First-principles data

- bare Si0.5Ge0.5(100), with buckled dimers (p(2×2)), surface Si atom (bonded to 2 Si and Ge, and to Si of the adsorbate; 0.5 Å below the adsorbate-free surface's top heavy atom) beside reacted Si2H6 (split into SiH3 (on Si) and SiH3 (on Ge)), coverage 0.82 per nm²: r2SCAN+rVV10 (remark: one random arrangement of the alloy; other products may be lower) bonded Si–Si distance 2.37 Å, silicon–germanium bond length 2.46 Å, Si–Si bond length to the adsorbate 2.34 Å
- clean C54-TiSi$_2$(001) slab, surface Si atom (bonded to Si and 4 Ti, and to Mo of the adsorbate; 0.1 Å below the adsorbate-free surface's top heavy atom; one of 2 alike) beside intact adsorbed MoCl5, coverage 0.64 per nm²: r2SCAN+rVV10 (remark: the thin slab distorts; the surface is metastable, as it has a lower form; at best metastable, as a reacted form is lower) bonded Si–Si distance 2.44 Å, length of the shortest silicon–titanium bond 2.55 Å, largest bond length d(Si–Ti) 2.82 Å, d(Si–Mo_ads) 2.50 Å